Computed values

## orthorhombic Ni4Co8WTaTi2 (space group Fmm2, No. 42)
DFT-PBEsol results
mean distance from W to its 12 nearest neighbours: 2.511 Å

## monoclinic Al6Ti4WMo (space group Cm, No. 8)
DFT (r2SCAN) results
mean distance from W to its 12 nearest neighbours: 2.797 Å
mean distance from Mo to its 12 nearest neighbours: 2.799 Å